Calculated properties

With r2SCAN meta-GGA, we obtain for MnPoO₃ (Pnma, No. 62) a weak magnetisation μ0M of 31.4 mT.
With r2SCAN meta-GGA, we obtain for orthorhombic perovskite CdTcO₃ a weak magnetisation μ0M of 10.8 mT.